First-principles data

triclinic Be4I5Br3 (space group P1), at p = 0.5 GPa | HSE06@PBE | calculated lowest direct band-gap energy E_dir: 5.204 eV